Crystal & Space group & Functional & Result \\
\hline
VRu₂Zn & Fm-3m, No. 225 & r2SCAN & average QTAIM charge of V 1.19 e; average QTAIM charge of Ru -0.71 e; average QTAIM charge of Zn 0.24 e \\
Ti₃NbMn & C2/m, No. 12 & r2SCAN & magnitude of CQ(Mn) 12.5 MHz; highest Mn NQR frequency 3.71 MHz \\
CsCuCoBr₅ & P-1, No. 2 & r²SCAN+U+rVV10 & nearest-neighbour Co–Br distance 2.38 Å; nearest-neighbour Cu–Br distance 2.40 Å; nearest-neighbour Cs–Br distance 3.61 Å \\
Ca₂ZnN & Cmcm, No. 63 & r2SCAN & Ca 3d PDOS at EF (states/eV/Ca atom) 0.22; Zn 3d PDOS at EF (states/eV/Zn atom) 0.004; N 2p PDOS at EF (states/eV/N atom) 0.12 \\